- zinc(II) selenide, In$_{Zn}$-Li$_{Zn}$, charge 0, atom: Li with 4 Se at 2.45 to 2.49 Å, part of the defect: DFT (r2SCAN) ground-state Bader charge of Li 0.84 e